Task: estimate the PBEsol result for zinc-blende gallium antimonide ((110) in-plane biaxial strain of +1.5%, no out-of-plane cell relaxation).
Answer: E(ε) − E(0) 4.786 meV atom⁻¹ and half-trace of the in-plane stress tensor (compression negative) 1.691 GPa

Task: estimate the SevenNet-l3i5 (machine-learned potential) result for a sheet of GeBiInTe4 (-1% biaxial strain in its plane).
Answer: E(ε) − E(0) 1.185 meV atom⁻¹ and avg. in-plane σ2D (tension > 0) -0.830 N/m